| Formula | Symmetry | Method | Remark | Result |
|---|---|---|---|---|
| Co₃Sr₃N₅ | P1̄ | DFT (r2SCAN) | - | elastic constant (C45) 0.5 GPa; elastic constant (C46) -11.6 GPa; elastic constant (C56) -6.9 GPa |
| Ba4SrPt | Cmcm | DFT (r2SCAN) | elastically unstable | elastic constant (C44) -5.9 GPa; elastic constant (C55) 7.7 GPa; elastic constant (C66) 10.4 GPa |
| TiInF₅ | Immm | r2SCAN+U | elastically unstable | elastic constant (C11) 135 GPa; elastic constant (C12) 22.6 GPa; elastic constant (C13) 3.4 GPa; elastic constant (C22) 38.6 GPa; elastic constant (C23) 12.4 GPa; elastic constant (C33) 64.3 GPa |
| AgRhMgY | F4̄3m | DFT (r2SCAN) | - | elastic constant (C11) 116 GPa; elastic constant (C12) 79.5 GPa; elastic constant (C44) 24.4 GPa |
| InPd₅Se | P4/mmm | DFT (r2SCAN) | - | elastic constant (C11) 181 GPa; elastic constant (C12) 129 GPa; elastic constant (C13) 125 GPa; elastic constant (C33) 183 GPa; elastic constant (C44) 53.3 GPa; elastic constant (C66) 52.8 GPa |
| Ag₃Ti₂ | P4/nmm | DFT (r2SCAN) | - | elastic constant (C11) 147 GPa; elastic constant (C12) 126 GPa; elastic constant (C13) 101 GPa; elastic constant (C33) 165 GPa; elastic constant (C44) 74.3 GPa; elastic constant (C66) 104 GPa |
| Sc3IrIn3Ge2 | P-62m | DFT (r2SCAN) | - | elastic constant (C11) 168 GPa; elastic constant (C12) 66.6 GPa; elastic constant (C13) 64.1 GPa; elastic constant (C33) 163 GPa; elastic constant (C44) 66.5 GPa |
| Ca₅BaAs₄ | C2/m | r2SCAN+rVV10 | - | elastic constant (C46) -2.8 GPa |